Simulation summary

| Crystal | System | Functional | Remark | Result |
|---|---|---|---|---|
| amorphous Al2O3 with 7.2 OH/nm² | reaction O-[C3H7Cl2Si]* + MoO2Cl2 → O-MoOCl2(O[C3H7Cl2Si])* at a full inhibitor layer of trichloro(propyl)silane (bound by Si(nPr)Cl3 + H* → SiC3H7Cl2* + HCl; 2.7 per nm²), less one molecule per cell,, in-plane cell area 1.11 nm², pressure of the gas 10 Pa | transition-state theory on rev-vdW-DF2//r2SCAN+rVV10 | not checked against measurements; from a constrained structure, not a true saddle; one patch of a glass that a learned potential made; the slab has a lower form; with estimated vibrations | log k (base 10, k in s⁻¹) for the surface reaction from the adsorbed state at 400 °C 5.6 |
| bare Mo(110) | intact adsorbed butanal, coverage 0.89 per nm² | r2SCAN on r2SCAN+rVV10 geometries | - | adsorbate-modified work function 4.04 eV |
| amorphous SiO2 with 4.1 OH per nm² | band of the Si-O stretch of O bonded to Hf and Si (mixed with the symmetric Hf-O stretch of O bonded to Hf and Si; motion of the slab's own bonds; the higher in wavenumber of 2 such; one mode per cell) at the reacting site before the step O-H* + (O)2HfCl2* → (O)3HfCl* + HCl (earlier: HfCl4 binds at O-H and loses Cl as HCl, then the grafted group loses Cl as HCl to another O-H), 1.5 nm² cell | PBEsol | not checked against measurements; one small patch, and a learned potential made the glass; rough, from few k-points | infrared intensity per cell, sum of the two in-plane polarizations 290 km/mol |
| dissociative electron attachment to gas-phase C2Cl4 yielding Cl⁻ and CCl2CCl | parent molecule: tetrachloroethylene | B2GP-PLYP-D3(BJ)//ωB97X-D3(BJ) | not checked against measurements | thermochemical threshold at 0 K 0.27 eV |
| amorphous HfOF2 | ligand transfer F* + SiCl4 → Cl* + SiFCl3, which hands Cl to a top Hf atom (originally bonded to 6 F), 1.39 nm² supercell | transition-state theory on RPBE//r2SCAN+rVV10 | r2SCAN+rVV10 missed its lab check on barriers; a higher saddle may lie on the way; one site of one small amorphous model | common logarithm of the reaction frequency per free site in s⁻¹ at 150 °C, gas supplied at 1 Torr -17.3; common logarithm of the reaction frequency per free site in s⁻¹ at 250 °C, gas supplied at 1 Torr -13.8; common logarithm of the reaction frequency per free site in s⁻¹ at 350 °C, gas supplied at 1 Torr -11.5 |
| amorphous indium-gallium oxide (1:5 In:Ga) | O atom (neighbours Ga at 1.82 Å (which has 4 O), Ga at 1.88 Å (4 O), Ga at 2.04 Å (4 O); 2.3 Å from the defect) at an O vacancy (charge 0; the missing O was bonded to 3 Ga; nearest metals Ga at 1.5 Å, Ga at 1.6 Å, Ga at 2.2 Å, Ga at 3.5 Å and Ga at 3.9 Å) | LAK on r2SCAN geometries | such values missed their lab check; a learned potential made the glass; the sign means little, as η is near 1 | oxygen-17 quadrupolar coupling C_Q -4.82 MHz; ηQ 0.93 |
| the aqueous cleavage of the In-O bond of In(OH)2(H2O)-OGa(OH)2(H2O) (a cluster model of an oxide of In, Ga, Zn or Sn, such as IGZO or ITO) by HF2⁻ | 3 further explicit waters, etchant at 1 mol/L, a path on which the metal first binds the new group | LC-ωPBE-D3(BJ)/SMD//B3LYP-D4 | this method missed its lab check; the metal has fewer neighbors than in many solids, so may react far more easily than its film; the metal may hold too few waters; ωB97M-V's barriers on metals are below measured ones; forms with a further bridge, which can be much lower, were left out | Gibbs free energy of activation ΔG‡ at 25 °C for the greatest climb from the reactants or any previously reached minimum 41.9 kJ/mol; per-bond log10 TST rate (rate in s⁻¹) for 1 M etchant at T = 25 °C 5.5 |
| TiN(111) with a complete O monolayer at the would-be N positions and 1/3 ML of H bound to O | O atom (bonded to C and Hf; accepting an H bond from O; one of 4 alike) of intact adsorbed Hf(OMe)4, adsorbed at a surface density of 1.08 × 10¹⁴ per cm² | r2SCAN ΔSCF on r2SCAN+rVV10 geometries | its lab check passed, but had no case like this; an idealized termination; the hole is probably overscreened in this small cell | oxygen 1s electron binding energy below the Fermi level after calibration against a single experimental peak 532.74 eV |
| dissociative ionization of gaseous NbOCl2 into NbCl2 + O⁺ + 2 e⁻ by electron impact | - | r2SCAN-D4//ωB97X-D3(BJ) | not checked against measurements | thermochemical threshold at 0 K 21.14 eV |
| amorphous Ga2O3 | Ga atom (bonded to 4 O; 3.28 Å from the defect) at interstitial H (charge +1; as a hydroxyl; nearest metals Ga at 2.4 Å, Ga at 2.5 Å, Ga at 2.8 Å, Ga at 3.3 Å and Ga at 3.3 Å) | r2SCAN | not checked against measurements; a learned potential made the glass; includes a lasting rearrangement of the glass; without the cell's charged background, about 0.2 eV higher per unit of positive charge; with the core hole its sign may differ | Ga 1s BE shift (initial state only) vs. mean Ga BE of the defect-free film 0.36 eV; ΔEB(Ga 1s, initial state) with respect to the same site in the defect-free cell 0.17 eV |
| Zr substituting for Al at the Σ9 (221)[1-10] symmetric tilt grain boundary in CsCl-type NiAl | 1 Zr per 0.25 nm² of GB, tension ⊥ GB, 0 K, fixed lateral cell, 56-site bicrystal, min. lateral size 4.0 Å, GB–GB distance 14 Å, ε = 0 at the clean bicrystal's length | r2SCAN | a lower structure of the boundary may exist; a rearranged structure's, as it gave way in part first, so it may depend much on the loading steps | distance between the Al-Ni neighbours that the load stretches most (at the highest stress) 4.38 Å; radius of the largest void, to the nearest nucleus (at the highest stress) 2.4 Å; largest lateral slip between neighbouring atoms (at the highest stress) 0.8 Å |
| the 180° domain wall on (10-10) in wurtzite Al0.750Ga0.250N | the zigzag inversion boundary IDB*, one random arrangement of 216 sites | PBEsol on r2SCAN+rVV10 geometries | not checked against measurements | domain wall formation energy (DWE) 273 mJ/m²; mean areal energy barrier for flat-wall motion over one step 519 mJ/m² |
| amorphous InGaZnO_x (In/Ga/Zn molar ratio 2/2/1) | In atom (bonded to 5 O; 2.98 Å from the defect) at interstitial H (charge -1; as H on metal; nearest metals Ga at 1.5 Å, Ga at 2.5 Å, In at 2.6 Å, In at 3.0 Å and In at 3.1 Å) | LAK on r2SCAN geometries | such values missed their lab check, which had only other elements; a learned potential made the glass; usually not the lowest form at this charge; includes a lasting rearrangement of the glass; the sign means little, as η is near 1 | ¹¹⁵In quadrupolar coupling constant C_Q -261 MHz |
| gaseous SnHEt2 | name: diethylhydridotin | ωB97M-V//ωB97X-D3(BJ) | - | energy change of the cation on relaxation from the neutral geometry -0.83 eV; energy of the relaxed anion relative to the anion at the neutral geometry -0.55 eV |
| a-SiO2-coated a-InGaZnO4 | O vacancy with added N (charge -1; 0.9 Å into the amorphous InGaZnO4 from the interface; nearest its centre are N at 0.0 Å, Si at 1.7 Å and Ga at 1.9 Å) in a stack | PBEsol on HSE06 geometries | atoms' shifts narrowly missed their lab check; one small model of the interface | defect-induced initial-state ΔEB(Si 2p) for one atom at a distance of 1.7 Å from the defect center -0.75 eV; defect-induced initial-state ΔEB(Ga 2p) for one atom at a distance of 1.9 Å from the defect center -0.51 eV; defect-induced initial-state ΔEB(In 3d) for one atom at a distance of 2.1 Å from the defect center -0.69 eV; change in O 1s binding energy on introducing the defect (initial-state model, 2-atom average at 2.7 Å from the defect centre) -0.36 eV; change in O 1s binding energy on introducing the defect (initial-state model, 2-atom average at 2.8 Å from the defect centre) -0.47 eV; defect-induced initial-state ΔEB(Zn 2p) for one atom at a distance of 2.9 Å from the defect center -0.26 eV |
| clean silicon (001) surface with a 2×1 reconstruction | reaction PH3(g) → PH2* + H* (dissociative adsorption; PH2 goes to the Si atom and H to the Ga atom) at the two atoms of one dimer (bare Si and bare Ga), 2.36 nm² supercell | r2SCAN+rVV10 | this method missed its lab check on barriers | apparent barrier referenced to separated reactants -0.02 eV; ΔE‡_rev 1.41 eV |
| reaction Ti(N(CH3)2)* → Ti(CH3NCH2)* + H* on Si/Ti-terminated C54-TiSi2(131) (axes a < b < c) | - | harmonic transition-state theory on r2SCAN+rVV10//rev-vdW-DF2 | the same calculation in rev-vdW-DF2 missed its lab check on barriers; the barrier may be too low, as DFT didn't follow the whole path | log10(kf/s⁻¹) at 200 °C 7.5; log10(kf/s⁻¹) at 300 °C 8.4; log10(kf/s⁻¹) at 400 °C 9.0; lg(k_rev/s⁻¹) at 300 °C, site-normalised, unit coverages 10.1 |
| second intermediate in the aqueous oxidation of the Si-Ge bond of SiH2(OH)-Ge(SiH3)3 (a cluster model of SiGe) by H2O2 | 3 further explicit waters, etchant at 1 mol/L, multistep oxidation; at this point: adduct | B3LYP-D4/C-PCM | - | silicon–germanium separation along the bond to the leaving group 2.397 Å |
| amorphous InGaZnO4 with 6.9 OH/nm² | reaction MoO2Cl2 → MoO2Cl* + Cl* at a full inhibitor layer of aniline (bound by aniline + OH* → C6H6N* + H2O; 4.3 per nm²), in-plane cell area 1.16 nm², pressure of the gas 10 Pa | transition-state theory on rev-vdW-DF2//r2SCAN+rVV10 | not checked against measurements; an unconfirmed saddle; one patch of a glass that a learned potential made; the slab has a lower form; with estimated vibrations | log k (base 10, k in s⁻¹) for the surface reaction from the adsorbed state at 400 °C 6.9 |
| gaseous Mo(CO)2(PMe3) | name: dicarbonyl(trimethylphosphine)molybdenum | ωB97X-D3(BJ) | - | Mo–C distance (center to ligand) 1.882 Å; R_Mo–P 2.306 Å; C–Mo–C valence angle 87 deg; C–Mo–P angle 86 deg |
| gas-phase dissociative ionization e⁻ + GeMe3Cl → GeMe2Cl + CH3⁺ + 2 e⁻ | - | CCSD(T)//ωB97X-D3(BJ) | not checked against measurements | thermochemical threshold at 0 K 13.28 eV |
| the gas-phase dissociation OsOCl3⁻ → OsCl3 + O⁻ | - | ωB97M-V//ωB97X-D3(BJ) | not checked against measurements | dissociation energy at 0 K 6.90 eV |
| dissociative ionization of gaseous F3NO into NF3 + O⁺ + 2 e⁻ by electron impact | - | B2GP-PLYP-D3(BJ)//ωB97X-D3(BJ) | not checked against measurements | thermochemical threshold at 0 K 16.54 eV |
| amorphous Ga-Zn oxide (Ga:Zn = 1:5) | O atom (bonded to 1 Ga and 3 Zn at 1.88 to 2.11 Å), defect-free, quenched sample 2 | r2SCAN with semicore states | such values missed their lab check; a learned potential made the glass | oxygen-17 quadrupolar coupling C_Q 2.33 MHz |